Relaxed structures from a DFT study of randomly placed interstitial C atoms in Al3Ti (I4/mmm); D022 structure, 6.2 per 100 lattice sites

They can include metastable forms, forms that only their symmetry keeps from distorting, and reference structures, such as a clean host or a free molecule. Many lattices were held, and may come from another functional. Learned potentials proposed many of the starting structures, and made any amorphous part.

A periodic cell (144 Al, 12 C and 48 Ti atoms), relaxed in PBEsol with the lattice free:
204
Lattice="-7.7285 7.7657 -8.4976 3.8607 11.6513 8.5033 11.5961 3.8794 -8.5038" pbc="T T T"
Al 3.9 13.535 -14.853
Al 7.675 7.817 -12.752
Ti 1.935 9.721 -12.758
Ti 5.775 9.731 -12.759
Al 3.856 11.66 -12.76
Al 3.852 15.474 -12.757
Al -0.013 11.624 -12.748
Ti 5.823 13.582 -12.723
Ti 5.757 17.444 -12.728
Al 1.919 11.605 -10.653
Al 3.823 13.551 -10.657
Al 5.799 15.507 -10.658
Al 1.964 7.825 -10.628
Al 5.776 7.824 -10.647
Al -3.842 9.648 -10.608
Al -0.009 9.684 -10.625
Al 3.872 9.745 -10.64
Al 7.689 9.726 -10.631
Al -1.95 11.593 -10.634
Al 5.794 11.656 -10.635
Al 7.741 13.578 -10.631
Al 9.608 5.685 -8.501
C 3.864 5.822 -8.503
Al 5.853 5.771 -8.494
Al 1.87 5.858 -8.5
Ti -3.849 7.72 -8.487
C 9.635 7.67 -8.502
Ti 0.001 7.787 -8.495
Ti 3.924 7.849 -8.499
Ti 7.61 7.758 -8.492
Al -5.745 9.607 -8.484
Al -1.979 9.655 -8.493
Al 1.954 9.698 -8.5
Al 9.631 9.703 -8.492
Al 5.808 9.787 -8.5
Ti -0.027 11.537 -8.47
Ti -3.88 11.596 -8.522
Ti 3.85 11.64 -8.504
Ti 7.77 11.638 -8.497
Al 1.962 13.526 -8.513
Al 5.828 13.479 -8.504
C -0.035 13.559 -8.501
Al 9.614 13.591 -8.52
Ti 3.785 15.48 -8.493
C 5.824 15.478 -8.509
Ti 7.833 15.546 -8.5
C 3.804 17.502 -8.544
Al 5.836 17.522 -8.494
Ti 7.72 19.442 -8.535
Al 5.796 3.826 -6.363
Al 9.655 3.876 -6.379
Al -3.87 5.819 -6.365
Al 7.673 5.784 -6.354
Al 0.003 5.876 -6.378
Al 3.9 5.859 -6.353
Al -5.786 7.74 -6.37
Al -1.971 7.74 -6.374
Al 1.974 7.808 -6.374
Al -3.877 9.668 -6.366
Al -0.015 9.686 -6.4
Al 3.903 9.737 -6.361
Al 7.697 9.718 -6.357
Al 11.616 9.668 -6.351
Al -1.995 11.609 -6.373
Al 1.968 11.612 -6.364
Al 9.64 11.616 -6.356
Al 5.815 11.666 -6.366
Al -0.011 13.55 -6.353
Al -3.864 13.574 -6.367
Al 3.844 13.553 -6.354
Al 7.791 13.576 -6.366
Al -1.903 15.53 -6.375
Al 1.888 15.514 -6.359
Al 5.847 15.504 -6.361
Al 9.657 15.595 -6.357
Al 3.839 17.491 -6.365
Al 7.775 17.519 -6.373
Al 5.834 19.465 -6.378
Al 9.641 19.463 -6.374
Al 7.728 21.387 -6.387
Al 9.633 7.704 -6.348
Al 5.808 7.801 -6.349
Al -5.763 11.587 -6.346
Al 3.968 3.864 -4.257
Ti 9.624 5.808 -4.262
Al 7.705 7.773 -4.257
C 0.003 9.715 -4.277
Ti 9.663 9.67 -4.29
Al 7.74 11.648 -4.258
Ti -1.919 13.573 -4.28
Ti 1.935 13.58 -4.268
Ti 5.822 13.608 -4.277
Ti 9.675 13.571 -4.281
Al -3.847 15.41 -4.256
Al 3.856 15.461 -4.256
Al 7.777 15.499 -4.253
Al 11.451 15.591 -4.26
Ti 1.854 17.467 -4.263
Ti 5.894 17.467 -4.265
Al 3.872 19.487 -4.255
Al 7.734 19.476 -4.256
Al -0.026 3.913 -4.244
C 1.969 3.893 -4.249
Ti -1.927 5.813 -4.184
Ti 5.802 5.82 -4.242
Ti 1.968 5.919 -4.241
Al -3.886 7.735 -4.248
Al -0.022 7.718 -4.238
Al 3.937 7.792 -4.241
Ti -2.01 9.713 -4.229
Ti 2.021 9.709 -4.218
Ti 5.796 9.739 -4.242
Al 11.546 11.597 -4.25
Al -3.881 11.68 -4.243
Al 0.009 11.714 -4.231
Al 3.897 11.695 -4.239
Al 0.013 15.478 -4.243
Ti -1.82 17.46 -4.243
C 3.878 17.474 -4.198
Ti 9.611 17.519 -4.226
Al 0.031 19.439 -4.242
Ti 1.938 21.342 -4.244
Al 7.7 5.804 -2.16
Al 9.623 7.748 -2.184
Al 11.547 9.697 -2.186
Al 9.623 11.676 -2.161
Al 0.043 1.893 -2.127
Al 1.992 3.832 -2.119
Al -1.968 3.863 -2.13
Al 0.033 5.845 -2.134
Al 3.915 5.847 -2.118
Al -1.977 7.758 -2.128
Al 2.018 7.796 -2.118
Al 5.798 7.808 -2.133
Al 0.011 9.738 -2.116
Al 3.908 9.747 -2.098
Al 7.717 9.731 -2.15
Al -1.952 11.712 -2.131
Al 1.981 11.714 -2.109
Al 5.802 11.676 -2.128
Al 13.499 11.651 -2.132
Al -3.845 13.622 -2.144
Al 0.013 13.618 -2.134
Al 3.878 13.612 -2.118
Al 7.722 13.578 -2.142
Al 11.554 13.561 -2.131
Al -1.889 15.523 -2.114
Al 1.926 15.523 -2.105
Al 5.822 15.492 -2.125
Al 9.651 15.49 -2.143
Al 13.476 15.526 -2.107
Al -3.847 17.449 -2.105
Al 0.022 17.457 -2.099
Al 3.87 17.48 -2.076
Al 7.736 17.486 -2.146
Al 11.497 17.5 -2.125
Al -1.88 19.385 -2.103
Al 1.917 19.413 -2.102
Ti 0.078 3.746 -0.018
C 0.079 5.753 -0.008
Al 2.07 5.834 0.002
Al 5.694 5.81 0.008
Ti 0.022 7.782 -0.016
Ti 3.888 7.8 0.035
Ti 7.714 7.82 -0.018
Al 2.013 9.74 -0.003
Al 5.788 9.751 0
Al 9.548 9.765 -0.012
Ti 7.71 11.679 -0.014
Ti 11.584 11.74 0.014
Ti -0.011 11.806 0.02
Al 5.755 13.558 -0.003
Al 9.635 13.588 -0.005
Al 13.54 13.606 0.002
Al -1.941 13.689 0.004
Al 1.969 13.661 0.011
Ti 7.686 15.45 0.032
Ti 0.016 15.549 0.013
Ti 11.569 15.48 -0.032
Ti 3.889 15.555 0.007
Al -1.924 17.471 0.005
Al 1.943 17.476 0.018
C 0.015 9.807 0.052
Ti 3.846 11.669 0.061
Al 1.933 7.736 2.136
Al -0.037 9.687 2.15
Al 3.877 9.695 2.106
Al 7.719 9.725 2.107
Al 1.899 11.727 2.122
Al 5.817 11.659 2.112
Al 9.629 11.696 2.125
Al 3.862 13.611 2.112
Al 7.723 13.555 2.121
Al 11.594 13.611 2.134
Al -0.034 13.694 2.136
Al 5.792 15.52 2.116
Al 1.938 15.573 2.139
C 3.881 9.638 4.246
Ti 1.84 9.654 4.214
Al 3.874 11.663 4.244
C 1.845 11.696 4.266
Ti 5.793 13.516 4.253
Ti 1.906 13.711 4.286
Ti 3.865 11.635 8.446

A periodic cell (144 Al, 12 C and 48 Ti atoms), relaxed in PBEsol with the lattice free:
204
Lattice="13.5932 -1.937 -4.2377 -1.9441 5.8129 -12.7214 5.8243 13.5523 4.2367" pbc="T T T"
Al 9.739 3.963 -14.846
Al 11.696 5.846 -14.841
Al 7.765 5.893 -14.848
Al 9.78 7.753 -14.842
C 9.738 3.928 -12.699
Al 11.745 3.886 -12.706
Al 7.734 3.962 -12.715
Ti 1.908 5.795 -12.741
Ti 5.82 5.824 -12.722
Ti 9.754 5.942 -12.695
Al 3.856 7.663 -12.727
Al 7.733 7.684 -12.703
Al 11.75 7.76 -12.701
Ti 5.723 9.652 -12.749
C 7.755 9.684 -12.718
Ti 9.789 9.666 -12.694
Ti 13.644 9.688 -12.729
Al 11.696 11.591 -12.694
Al 7.74 11.683 -12.683
Ti 13.605 13.496 -12.677
Al 15.603 15.516 -12.731
Al 11.668 1.932 -10.573
Al 1.919 3.899 -10.616
Al 5.83 3.908 -10.6
Al 9.736 3.912 -10.551
Al -0.019 5.805 -10.6
Al 3.857 5.786 -10.597
Al 7.76 5.858 -10.551
Al 11.706 5.85 -10.552
Al 1.926 7.69 -10.591
Al 5.758 7.69 -10.581
Al 9.762 7.74 -10.553
Al 13.65 7.729 -10.582
Al 0.031 9.634 -10.578
Al 3.85 9.603 -10.584
Al 7.695 9.62 -10.575
Al 11.74 9.629 -10.584
Al 9.742 11.549 -10.598
Al 1.962 11.602 -10.56
Al 5.726 11.579 -10.607
Al 13.646 11.573 -10.605
Al 11.674 13.537 -10.605
Al 15.544 13.546 -10.604
Al 3.889 13.603 -10.604
Al 7.714 13.586 -10.635
Al 13.605 15.546 -10.597
Al 17.465 15.496 -10.621
Al 9.701 15.578 -10.63
Al 11.632 17.518 -10.618
Al 5.818 1.96 -8.498
Al 9.719 1.959 -8.475
Ti -0.012 3.853 -8.487
Ti 3.873 3.875 -8.498
Ti 7.774 3.9 -8.474
Ti 11.658 3.893 -8.465
Al 1.913 5.782 -8.481
Al 5.793 5.79 -8.476
Al 9.724 5.838 -8.465
Al 13.635 5.786 -8.471
Ti 0.013 7.737 -8.468
Ti 3.839 7.69 -8.485
Al 9.725 9.519 -8.464
Al 1.944 9.644 -8.483
Al 5.719 9.598 -8.48
Al 13.687 9.642 -8.473
Ti 7.637 11.511 -8.46
C 9.695 11.499 -8.466
Ti 3.87 11.594 -8.49
Ti 15.534 11.652 -8.479
Al 1.984 13.554 -8.481
Al 5.676 13.606 -8.489
C 7.662 13.562 -8.521
Al 9.696 13.551 -8.495
C 11.722 13.566 -8.483
Al 13.698 13.567 -8.477
Al 17.455 13.586 -8.484
Ti 3.86 15.532 -8.504
Ti 15.534 15.464 -8.503
Ti 7.747 15.605 -8.519
Ti 11.66 15.604 -8.528
Al 5.768 17.476 -8.504
Al 9.703 17.5 -8.501
Ti 7.724 7.728 -8.427
Ti 11.721 7.729 -8.391
Ti 11.754 11.523 -8.439
Al 9.73 0.062 -6.364
Al 3.862 1.925 -6.4
Al 7.755 1.94 -6.387
Al 11.679 1.943 -6.369
Al 5.761 3.838 -6.391
Al 9.718 3.84 -6.38
Al 13.658 3.833 -6.376
Al 1.921 3.853 -6.369
Al 3.826 5.761 -6.373
Al 7.739 5.772 -6.377
Al 11.702 5.782 -6.368
Al 1.919 7.703 -6.367
Al 5.701 7.682 -6.389
Al 9.727 7.711 -6.371
Al 13.717 7.736 -6.362
Al 3.81 9.623 -6.39
Al 7.681 9.601 -6.366
Al 1.964 11.611 -6.38
Al 5.719 11.593 -6.391
Al 9.708 11.588 -6.368
Al 3.851 13.614 -6.387
Al 7.725 13.633 -6.395
Al 11.687 13.595 -6.362
Al 5.786 15.567 -6.385
Al 9.706 15.577 -6.388
Al 0.001 5.796 -6.348
Al 11.753 9.644 -6.339
Al 15.578 9.71 -6.342
Al 13.688 11.626 -6.341
Al 17.453 11.692 -6.346
Al 15.546 13.596 -6.348
Al 13.611 15.539 -6.337
Ti 9.689 13.556 -4.362
Al 7.741 0.05 -4.264
Ti 1.916 1.914 -4.263
Ti 5.775 1.908 -4.272
Al 7.71 3.735 -4.258
Al 3.821 3.791 -4.264
Al 3.788 7.71 -4.256
Ti 9.717 9.676 -4.273
C 5.726 11.665 -4.258
Al 7.756 11.674 -4.275
Al 11.693 11.723 -4.257
Ti 13.606 13.592 -4.276
Ti 5.805 13.681 -4.294
Al 7.789 15.536 -4.261
Ti 13.562 -1.907 -4.22
Al 11.692 0.073 -4.247
Ti 9.718 1.946 -4.22
Ti 13.643 1.916 -4.235
Al 11.727 3.76 -4.246
Al 15.503 3.807 -4.234
Al 0.003 3.875 -4.247
C 7.663 5.73 -4.226
Ti 9.719 5.748 -4.192
Ti 1.95 5.768 -4.221
Ti 5.655 5.766 -4.215
C 11.757 5.762 -4.227
Ti 13.76 5.801 -4.218
Al 7.713 7.687 -4.226
Al 11.741 7.737 -4.203
Al 15.599 7.771 -4.217
Ti 5.659 9.634 -4.242
C 7.685 9.637 -4.231
Ti 1.963 9.66 -4.24
C 11.758 9.716 -4.207
Ti 13.77 9.716 -4.182
Ti 17.472 9.712 -4.236
Al 3.742 11.673 -4.244
Al 15.586 11.705 -4.226
Ti 17.493 13.591 -4.239
Al 5.79 -0.001 -2.158
Al 11.641 13.581 -2.16
Al 0.005 1.941 -2.128
Al 3.848 1.874 -2.147
Al 7.706 1.901 -2.137
Al 1.934 3.8 -2.14
Al 5.748 3.78 -2.135
Al 9.707 3.818 -2.119
Al 13.692 3.843 -2.089
Al 3.845 5.76 -2.13
Al 7.7 5.777 -2.103
Al 11.724 5.781 -2.08
Al 15.579 5.818 -2.079
Al 1.957 7.739 -2.126
Al 9.724 7.719 -2.061
Al 13.686 7.725 -2.069
Al 5.729 7.758 -2.096
Al 3.839 9.678 -2.102
Al 7.754 9.68 -2.101
Al 11.672 9.709 -2.088
Al 15.578 9.727 -2.117
Al 5.77 11.657 -2.102
Al 9.704 11.661 -2.139
Al 13.637 11.71 -2.124
Al 17.498 11.688 -2.131
Al 7.755 13.595 -2.149
Al 5.818 15.508 -2.13
Ti 7.75 11.623 -0.086
Ti 11.648 11.642 -0.059
Al 1.919 1.886 -0.005
Ti 3.894 3.753 0.003
C 3.895 5.778 0.02
Al 5.876 5.82 -0.008
Ti 11.671 7.719 0.037
Ti 3.87 7.803 0.013
Ti 7.753 7.759 -0.04
Al 5.821 9.713 -0.007
Al 9.714 9.697 -0.004
Al 13.53 9.716 0.007
C 15.539 9.718 0.014
Ti 15.557 11.746 0.025
Al 9.68 13.542 -0.044
Al 5.814 13.577 -0.017
Al 3.914 9.689 2.122
Al 7.734 9.754 2.069
Al 5.806 11.653 2.091
Al 9.684 11.652 2.074
Al 7.739 13.551 2.083

A periodic cell (144 Al, 12 C and 48 Ti atoms), relaxed in PBEsol with the lattice free:
204
Lattice="-1.94 -13.5992 -4.2402 13.5629 -1.939 -4.2441 5.8085 -5.8275 12.7239" pbc="T T T"
Al 9.747 -15.519 -6.375
Al 7.728 -13.593 -6.37
Al 11.653 -13.618 -6.336
Al 9.709 -11.704 -6.339
Al 11.653 -9.768 -6.322
Ti 1.958 -13.61 -4.271
Ti 9.723 -9.726 -4.269
Al 7.783 -7.866 -4.257
Ti 9.856 -5.822 -4.269
Al 7.735 -15.543 -4.232
Al 11.655 -15.514 -4.232
Ti 5.71 -13.586 -4.244
C 7.738 -13.567 -4.229
Ti 9.77 -13.585 -4.202
Ti 13.568 -13.595 -4.17
Al 3.847 -11.631 -4.238
Al 7.74 -11.557 -4.232
Al 11.653 -11.647 -4.221
Ti 5.793 -9.712 -4.245
Al 11.682 -7.815 -4.231
Ti 13.557 -5.821 -4.239
Al 11.686 -3.828 -4.231
Al 13.586 -3.837 -2.151
Al 11.612 -17.461 -2.113
Al 9.701 -15.577 -2.115
Al 5.737 -15.541 -2.112
Al 13.579 -15.541 -2.115
Al 0.024 -13.578 -2.127
Al 3.866 -13.581 -2.115
Al 7.718 -13.586 -2.102
Al 11.611 -13.599 -2.122
Al 1.956 -11.667 -2.106
Al 5.778 -11.628 -2.107
Al 9.684 -11.598 -2.12
Al 13.598 -11.635 -2.147
Al 0.027 -9.795 -2.074
Al 3.86 -9.728 -2.113
Al 7.742 -9.696 -2.126
Al 11.615 -9.697 -2.141
Al 1.899 -7.824 -2.09
Al 5.792 -7.81 -2.104
Al 9.732 -7.792 -2.123
Al 13.581 -7.818 -2.141
Al 3.841 -5.852 -2.108
Al 7.725 -5.856 -2.1
Al 11.698 -5.847 -2.139
Al 5.803 -3.884 -2.106
Al 9.75 -3.875 -2.133
Al 7.702 -1.944 -2.136
Ti 7.726 -15.563 -0.07
Al 9.635 -17.527 -0.006
Al 13.543 -17.433 -0.002
Ti 11.562 -15.635 0.008
Ti 0.005 -15.45 -0.013
Ti 3.877 -15.506 -0.012
Al 1.97 -13.556 0.005
Al 5.812 -13.591 -0.001
Al 9.562 -13.622 -0.006
C 11.559 -13.621 0.018
Al 13.603 -13.649 0.013
Ti 3.898 -11.651 0.006
Ti 7.744 -11.639 -0.025
Ti 11.564 -11.574 0.035
C 13.6 -11.609 -0.016
Al 1.962 -9.732 0.019
Al 5.813 -9.708 -0.002
Al 9.63 -9.659 0.01
Al 13.575 -9.616 0.01
Ti 0.015 -7.808 0.016
Ti 3.865 -7.778 -0.032
Ti 11.625 -7.787 0.001
Ti 7.723 -7.743 -0.03
Al 1.922 -5.852 0.003
Al 5.761 -5.855 -0.006
Al 9.709 -5.924 -0.015
Al 13.519 -5.871 -0.007
Ti 3.849 -3.893 -0.041
Ti 7.662 -3.921 -0.037
C 9.689 -3.92 -0.008
Ti 11.72 -3.889 -0.008
Al 5.766 -1.957 -0.003
Al 1.927 -1.916 0.005
Al 13.532 -19.367 2.145
Al 7.724 -17.484 2.094
Al 11.588 -17.495 2.126
Al 15.487 -17.514 2.116
Al 9.635 -15.592 2.124
Al 13.545 -15.61 2.135
Al 1.963 -15.463 2.111
Al 5.831 -15.521 2.103
Al 15.512 -13.664 2.102
Al 3.911 -13.588 2.119
Al 7.745 -13.6 2.117
Al 11.561 -13.643 2.145
Al 1.99 -11.676 2.126
Al 5.828 -11.655 2.116
Al 13.541 -11.622 2.122
Al 3.905 -9.723 2.118
Al 7.726 -9.69 2.129
Al 15.532 -9.659 2.118
Al 11.56 -9.645 2.143
Al 1.998 -7.772 2.098
Al 5.805 -7.778 2.108
Al 13.545 -7.761 2.129
Al 9.65 -7.745 2.131
Al 3.893 -5.849 2.095
Al 7.693 -5.837 2.123
Al 11.635 -5.836 2.131
Al 15.501 -5.752 2.116
Al 1.948 -3.884 2.073
Al 5.783 -3.885 2.105
Al 9.657 -3.907 2.133
Al 3.887 -1.898 2.093
Al 9.625 -11.611 2.152
Al 11.623 -19.406 4.249
Ti 5.816 -17.451 4.224
Ti 9.675 -17.494 4.232
Ti 1.924 -17.303 4.206
C 17.424 -15.688 4.248
Al 11.584 -15.587 4.241
Al 15.426 -15.623 4.244
Al 3.919 -15.508 4.223
Al 7.753 -15.544 4.226
Ti 13.536 -13.672 4.211
Ti 9.679 -13.602 4.242
Al 3.903 -11.694 4.227
Al 7.73 -11.656 4.232
C 13.514 -11.655 4.241
Al 15.484 -11.666 4.214
Al 11.511 -11.632 4.24
Al 3.949 -7.759 4.222
Al 7.711 -7.759 4.227
Al 11.606 -7.726 4.243
Al 15.438 -7.692 4.233
Ti 9.649 -5.828 4.231
Ti 13.566 -5.787 4.214
C 1.961 -3.871 4.22
Al 7.715 -3.873 4.225
Al 3.968 -3.845 4.224
Al 15.462 -19.442 4.255
Ti 13.541 -17.503 4.279
Ti 1.953 -13.62 4.276
Ti 5.826 -13.61 4.253
Ti 2.051 -9.686 4.304
Ti 5.794 -9.724 4.259
Ti 9.659 -9.686 4.305
Ti 13.563 -9.636 4.251
Ti 1.988 -5.896 4.259
Ti 5.8 -5.808 4.251
Al 5.841 -15.6 6.337
Al 11.603 -13.663 6.341
Al 3.889 -13.648 6.337
Al 7.714 -13.641 6.333
Al 5.821 -11.696 6.326
Al 9.647 -11.671 6.334
Al 7.676 -9.708 6.33
Al 11.637 -9.66 6.341
Al 5.829 -7.74 6.325
Al 9.654 -7.74 6.332
Al 3.909 -5.801 6.341
Al 7.711 -5.785 6.33
Al 11.626 -5.805 6.34
Al 5.834 -3.8 6.329
Al 9.688 -19.414 6.361
Al 7.758 -17.49 6.354
Al 11.572 -17.473 6.352
Al 3.895 -17.448 6.361
Al 9.659 -15.559 6.35
Al 13.55 -15.585 6.365
Al 15.533 -13.663 6.383
Al 13.572 -11.666 6.371
Al 17.481 -11.652 6.38
Al 3.914 -9.718 6.356
Al 15.53 -9.649 6.386
Al 13.569 -7.714 6.359
Al 17.442 -7.712 6.396
Ti 11.637 -11.672 8.449
Ti 3.873 -19.376 8.463
Al 5.865 -17.541 8.488
Ti 3.887 -15.729 8.498
Ti 7.731 -15.578 8.486
Al 5.865 -13.719 8.482
Al 9.641 -13.705 8.484
Ti 3.922 -11.726 8.493
Ti 7.593 -11.696 8.49
C 9.594 -11.696 8.465
C 13.67 -11.671 8.515
C 3.876 -9.716 8.494
Al 5.867 -9.706 8.485
Al 9.622 -9.716 8.475
Al 13.61 -9.655 8.468
Ti 11.688 -7.766 8.471
Ti 15.502 -7.758 8.515
Ti 3.903 -7.707 8.497
Ti 7.645 -7.733 8.482
C 9.673 -7.736 8.476
C 3.875 -5.685 8.485
Al 5.879 -5.72 8.478
Al 9.668 -5.728 8.47
Al 7.673 -9.709 10.644
Al 9.661 -7.756 10.619
Al 5.829 -7.723 10.649
Al 7.733 -5.792 10.615
Al 5.823 -11.697 10.656
